{"compound": "C17H11Cl2N3Zn", "space_group": "P-1, triclinic", "method": "r²SCAN with spin–orbit coupling", "hole-band spin splitting [meV]": 0.00, "valence-band spin-splitting constant [eV Å]": 0.00, "conduction-band spin splitting Δc [meV]": 0.00, "CB spin-splitting coefficient α [eV Å]": 0.00}
{"compound": "Ba4RhSbO8", "space_group": "Cmmm, orthorhombic", "method": "r²SCAN", "mh* (∥ a) [m_0]": 2.5, "effective hole mass along the crystallographic c axis [m_0]": 3.4, "effective mass of holes in the b direction [m_0]": 4.0}
{"compound": "Cs2LiMnS4", "space_group": "Fddd", "method": "r²SCAN+rVV10", "total magnetic moment per atom [Bohr magnetons per atom]": 0.00}
{"compound": "Sr2AgIn5", "space_group": "Cmcm, orthorhombic", "method": "r²SCAN", "V/N [A^3/atom]": 28.4}
{"compound": "CuIrTeO6", "space_group": "C2/c, monoclinic", "method": "r²SCAN+U", "mean net atomic charge of Cu from Bader analysis [e]": 1.30, "mean net atomic charge of Ir from Bader analysis [e]": 1.85, "mean net atomic charge of Te from Bader analysis [e]": 3.26, "mean net atomic charge of O from Bader analysis [e]": -1.07}
{"compound": "K2Po5", "space_group": "C2/m", "method": "r²SCAN+rVV10", "closest Po–Po contact distance [angstrom]": 3.07, "shortest K–Po distance [angstrom]": 3.66}
{"compound": "FeCo7", "space_group": "Fm-3m", "method": "r²SCAN", "shear modulus [GPa]": 91.7, "Young's modulus E [GPa]": 240, "negative ratio of transverse to axial strain": 0.31, "density [g/cm^3]": 8.87, "bulk modulus of elasticity [GPa]": 205, "AU": 2.2}
{"compound": "PtZnGa", "space_group": "Cm, monoclinic", "method": "r²SCAN", "Pt-5d N(EF) per eV per Pt atom": 0.22, "Zn-3d N(EF) per eV per Zn atom": 0.013, "Ga-4s N(EF) per eV per Ga atom": 0.092, "Ga-4p N(EF) per eV per Ga atom": 0.49}
{"compound": "Zn3Fe2O7", "space_group": "Cmc21, orthorhombic", "method": "r²SCAN+U", "average Bader volume of Zn [Å3]": 9.0, "average Bader volume of Fe [Å3]": 6.9, "average Bader volume of O [Å3]": 11.1}
{"compound": "Y2Cu2P3", "space_group": "C2/m, monoclinic", "method": "r²SCAN", "mean net atomic charge of Y from Bader analysis [e]": 1.78, "mean net atomic charge of Cu from Bader analysis [e]": 0.18, "mean net atomic charge of P from Bader analysis [e]": -1.31}
{"compound": "La8Ge3PTe4", "space_group": "R-3m, rhombohedral", "method": "r²SCAN+rVV10", "remark": "metallic, and in good metals electrons carry most of the heat", "K/μ": 1.69, "longitudinal elastic wave velocity (vl) [km/s]": 4.23, "transverse acoustic velocity [km/s]": 2.43, "average sound velocity [km/s]": 2.70, "Debye temperature (ΘD) [K]": 253, "κL,min [W/(m·K)]": 0.50}
{"compound": "Rb2Pu2ZrTe6", "space_group": "C2/m, monoclinic", "method": "r²SCAN+rVV10", "splitting between the top valence band and the next same-spin band [eV]": 0.17}
{"compound": "CsAgTeS3", "space_group": "P21/c, monoclinic", "method": "r²SCAN+rVV10", "energy separation ΔE to the next valence band [eV]": 0.00}
{"compound": "Na2Cr3Te2Se4", "space_group": "C2/m, monoclinic", "method": "r²SCAN", "density of electronic states at εF [per eV per atom]": 0.25}
{"compound": "YPt2Au", "space_group": "I-4m2, tetragonal", "method": "r²SCAN", "average Bader volume of Y [Å3]": 12.7, "average Bader volume of Pt [Å3]": 20.1, "average Bader volume of Au [Å3]": 19.3}
{"compound": "Zn2RuCl8", "space_group": "P-1, triclinic", "method": "r²SCAN+rVV10", "formation energy relative to the convex hull [meV per atom]": 23, "E_coh [eV/atom]": 2.98, "density [g/cm^3]": 3.43}